Simulation summary

According to DFT (r2SCAN), the Lu-Hf-Os compound LuHf₇Os₈ (space group Pm-3m) has a G of 124 GPa and a modulus of elasticity in tension of 316 GPa.

At the DFT (r2SCAN) level, the Na-Pt-Hg compound NaPtHg (space group F-43m) shows a G of 17 GPa and a modulus of elasticity in tension of 46 GPa.

At the r²SCAN+rVV10 level, ordered Tl₂SiTe₂.₅Se₀.₅ (space group P-1) shows a G of 8 GPa and a modulus of elasticity in tension of 20 GPa.

According to r²SCAN+rVV10, Nb2O3F3 (space group R-3m) has a G of 56 GPa and a modulus of elasticity in tension of 140 GPa.

At the r²SCAN+rVV10 level, Sc₁₀O₆Se₉ (space group C2/m) shows a G of 56 GPa and a modulus of elasticity in tension of 139 GPa.

According to DFT (r2SCAN), the Co-Ni-Pt compound Co₄Ni₃Pt (space group P4/mmm) has a G of 88 GPa and a modulus of elasticity in tension of 232 GPa.

At the DFT (r2SCAN) level, the silver neptunium oxide AgNpO₄ (space group P2₁/c) shows a G of 17 GPa and a modulus of elasticity in tension of 48 GPa.

According to DFT (r2SCAN), Ti₄O₅F (space group C2) has a G of 87 GPa and a modulus of elasticity in tension of 227 GPa.